DFT results

When SnBiSe$_{3}$ (R$\bar{3}$, rhombohedral) is calculated with r²SCAN+D3(BJ), the ΔH$_{f}$ is -0.37 eV atom⁻¹.

We ran DFT (r2SCAN) on ordered Hf$_{0.5}$Zr$_{1.5}$Pd (P4mm, tetragonal) and found that its ΔH$_{f}$ is -0.51 eV atom⁻¹.

We ran r²SCAN+D3(BJ) on aluminium sulfide (Cmc2$_{1}$, orthorhombic) and found that its ΔH$_{f}$ is -1.32 eV atom⁻¹. Measurements on Al2S3 (P61) find a formation enthalpy of -724 kJ/mol, or -1.501 eV/atom (single crystal, 298 K).

When Pd$_{2}$AgSn$_{8}$ (C2/m, monoclinic) is calculated with DFT (r2SCAN), the ΔH$_{f}$ is -0.05 eV atom⁻¹.

We ran DFT (r2SCAN) on GaAl$_{2}$N$_{3}$ (Cc, monoclinic) and found that its ΔH$_{f}$ is -1.29 eV atom⁻¹.

When SnGe3O4 (P1) is calculated with r²SCAN+rVV10, the ΔH$_{f}$ is -1.34 eV atom⁻¹.

When Sr$_{2}$Zr$_{2}$Sb$_{2}$OF$_{2}$ (I4/mmm, tetragonal) is calculated with SOGGA (remark: doubtful: it includes the strain energy of another functional's geometry), the ΔH$_{f}$ is -2.30 eV atom⁻¹.

We ran DFT (PBEsol) on SnHgS$_{2}$ (P$\bar{1}$, triclinic) and found that its ΔH$_{f}$ is -0.28 eV atom⁻¹.

We ran DFT (r2SCAN) on ordered PtS$_{0.75}$Se$_{1.25}$ (Pm, monoclinic) (remark: doubtful: it includes the strain energy of another functional's geometry) and found that its ΔH$_{f}$ is -0.44 eV atom⁻¹.

We ran PET-MAD-S 1.6 (machine-learned potential) on In$_{3}$Ga$_{2}$PSb$_{4}$ (Imm2, orthorhombic) and found that its ΔH$_{f}$ is -0.22 eV atom⁻¹.

We ran vdW-DF-cx on Pb$_{7}$Ga$_{2}$ (P$\bar{3}$1m, trigonal) (remark: doubtful: it includes the strain energy of another functional's geometry) and found that its ΔH$_{f}$ is 0.04 eV atom⁻¹.

We ran optB88-vdW on PtTa$_{2}$Te$_{2}$Se$_{4}$ (C2/m, monoclinic) (remark: doubtful: it includes the strain energy of another functional's geometry) and found that its ΔH$_{f}$ is -0.57 eV atom⁻¹.